{"compound": "a-InGaZnO4 model prepared by cooling at 270 K/ps", "system": "In atom (neighbours O at 2.04, 2.09 and 2.30 Å; nearest metal Zn at 3.12 Å; 2.88 Å from the defect) with the most spin in its sphere at an O vacancy holding one H (charge 0; as H on metal; the missing O was bonded to 1 In, 1 Ga and 2 Zn; nearest metals Ga at 1.9 Å, Zn at 2.4 Å, Zn at 2.5 Å, In at 2.9 Å and Ga at 3.4 Å)", "method": "HSE06 on r2SCAN geometries", "remark": "not checked against measurements; a learned potential made the glass; this method's Ga and In couplings were 30 to 70% too small in two measured radicals; the isotropic part lacks core polarization; this form is never the stable one in HSE06", "isotropic hyperfine interaction with the indium-115 nucleus [MHz]": 6466, "¹¹⁵In hyperfine coupling tensor principal component (smallest in magnitude) [MHz]": 6355, "¹¹⁵In HFCC (intermediate-magnitude principal component) [MHz]": 6360, "¹¹⁵In hyperfine coupling tensor principal component (largest in magnitude) [MHz]": 6684}
{"compound": "α-cristobalite SiO2(101) with 4.9 single silanols per nm²", "system": "band of the bend of OH bonded to Si (the lower in wavenumber of 2 such; one mode per cell) at the reacting site before the step O-H* + Hf(OMe)4 → O-Hf(OMe)3* + MeOH, 1.6 nm² cell", "method": "rev-vdW-DF2", "remark": "not checked against measurements", "infrared intensity I⊥ (per cell, field perpendicular to the surface plane) [km/mol]": 160}
{"compound": "one W atom on free-standing pristine monolayer h-BN, at 4% biaxial tension", "system": "at the relaxed adatom position", "method": "r2SCAN+rVV10", "remark": "this method missed its lab check", "out-of-plane distance from the centre plane of the sheet [Å]": 2.53}
{"compound": "conversion of the ring species cyclo[C(CHCH)CCHCHCH]* to cyclo[C(CCH)CCHCHCH]* with release of H* onto Rh(211)", "method": "r2SCAN+rVV10//rev-vdW-DF2", "remark": "not checked against measurements; the slab's lower magnetic state isn't used", "reaction energy at infinite separation of the adsorbed species [eV]": -0.31}
{"compound": "Si(110) surface with all other sites capped by H", "system": "band of the Si-H stretch of SiH bonded to three Si (3 modes per cell) at the reacting site before the step SiHCl3(g) → SiHCl2* + Cl* (at two bonded surface atoms (bare Si and bare Si)), in-plane cell area of 1.3 nm²", "method": "r2SCAN+rVV10", "average length of the stretching bonds [Å]": 1.494, "longitudinal interatomic force constant (Cartesian IFC) of the bond [eV/Å²]": 15.8}
{"compound": "reaction TaCp(CO)2* → Ta(CO)2* + (Cp)* on Si-terminated TaSi2(10-12)", "method": "rev-vdW-DF2", "remark": "this method missed its lab check; the surface itself rearranges; DFT didn't follow the whole path", "transition-state energy relative to the adsorbed reactant [eV]": 2.31}
{"compound": "Hf1 O4 Si1", "space_group": "I4_1/amd, tetragonal", "system": "silicon-site phosphorus, total magnetic moment 0 μB for q = -1 and 1 μB for q = -2", "method": "HISS", "remark": "it has rearranged away from the named sites; one charge is never the lowest (negative U); such values missed their lab check", "reorganisation energy λ for q = -1, starting at the q = -2 equilibrium geometry [eV]": 2.70, "Huang–Rhys factor S for relaxation in charge state -1 from the geometry of charge state -2": 61, "effective mode energy in charge state -1, one-dimensional -1/-2 configuration coordinate [meV]": 42, "effective mode energy in charge state -2, one-dimensional -1/-2 configuration coordinate [meV]": 42, "full width at half maximum of the emission band at 0 K for hole capture at charge -2 [eV]": 0.69}
{"compound": "amorphous In-Zn mixed oxide with a molar In-to-Zn ratio of 1:2", "system": "Zn atom (neighbours O at 1.85, 1.98 and 2.03 Å; H at 1.69 Å; nearest metal Zn at 2.83 Å; 1.69 Å from the defect) at an O vacancy holding two H (charge +2; as one H on metal and a hydroxyl; the missing O was bonded to 2 In and 2 Zn; nearest metals Zn at 2.0 Å, In at 2.1 Å, In at 2.6 Å, Zn at 3.0 Å and Zn at 3.0 Å)", "method": "HSE06 on r2SCAN geometries", "remark": "such values missed their lab check; a learned potential made the glass", "zinc-67 quadrupolar coupling C_Q [MHz]": -21.8, "EFG asymmetry parameter η": 0.74}
{"compound": "gas-phase dissociation GeH3(NEtMe) → GeH2(NEtMe) + H", "method": "B2GP-PLYP-D3(BJ)//ωB97X-D3(BJ)", "remark": "not checked against measurements", "dissociation energy at 0 K [eV]": 3.28}
{"compound": "the aqueous equilibrium [YF3(H2O)4] ⇌ [YF3(OH)(H2O)2]⁻ + H2O + H⁺", "method": "PBE0-D3(BJ)/SMD//B3LYP-D4 with no outer waters and a literature proton hydration energy", "remark": "the same calculation in ωB97M-V/SMD missed its lab check; the method's mean absolute error on like measurements is 4.1 log units", "−log₁₀ Ka (T = 25 °C)": 12.0}
{"compound": "near-interfacial V_O in an amorphous Al2O3/In3GaZn2O8 bilayer, both layers amorphous", "system": "site in the amorphous In3GaZn2O8 film, 3.9 Å off interface 1, bonds to 1 gallium, 2 indium and 1 zinc", "method": "HISS", "remark": "one site in one model; a metastable level in HSE06; the glass itself may hold the carrier; not converged with the cell's size; a charge may be bound only by the small cell; the same calculation in HSE06 missed its lab check", "Et − Ev (+1/0), a-In3GaZn2O8 [eV]": 2.73}
{"compound": "Cu self-diffusion along the coincidence interface of Cu(111) with N-terminated wurtzite AlN(000-1)", "system": "13:9 lattice match, 13.9° rotation, strains of -2.2% and -2.2% in AlN", "method": "DFT (PBEsol)", "remark": "the same calculation in r2SCAN missed its lab check; an idealized interface", "activation energy for Cu vacancy migration along [-101] [eV]": 1.03, "activation energy for Cu vacancy migration along [1-21] [eV]": 1.03, "migration energy of the Cu self-interstitial atom (SIA) in the [-101] direction [eV]": 0.54, "migration energy of the Cu self-interstitial atom (SIA) in the [1-21] direction [eV]": 0.54}
{"compound": "CCC/Mo3Si(110) (Si-terminated)", "method": "rev-vdW-DF2", "nearest surface Si distance from adsorbate C [Å]": 1.87, "nearest surface Mo distance from adsorbate C [Å]": 2.14, "intra-adsorbate C–C bond length [Å]": 1.32}
{"compound": "Cu on Ni's site in amorphous Zr61Ni39", "system": "mean over sites", "method": "RPBE on r2SCAN geometries", "remark": "not checked against measurements; a learned potential made the glass; only 2 sites gave a value", "energy of substitution with Cu and Ni chemical potentials taken from the bulk elements [eV]": 0.49}
{"compound": "elementary step BH2N(C(CH3)(NCH3))(CH3)* → BH2* + Me-amd* on the (0001) surface of ruthenium", "system": "Me-amd: N,N'-dimethylacetamidinate", "method": "harmonic transition-state theory on rev-vdW-DF2", "remark": "this method missed its lab check on barriers", "log10 of the rate constant of the forward reaction in s⁻¹ at 200 °C": 4.2, "log10 of the rate constant of the forward reaction in s⁻¹ at 300 °C": 6.0, "log10 of the rate constant of the forward reaction in s⁻¹ at 400 °C": 7.2, "common logarithm of the rate constant of the back reaction in s⁻¹ per site, at 300 °C and unit coverages": 9.3, "log10 γ at 300 °C, γ = reaction probability per gas-surface collision": 0.0}
{"compound": "Al_Si substitutional defect at the (110) twin boundary in MnP-type NiSi", "system": "substitutional at the most open Si site, one solute per 0.68 nm²", "method": "r2SCAN meta-GGA", "remark": "not checked against measurements", "E_seg relative to a substitutional site in bulk NiSi (negative if bound) [eV]": 0.02}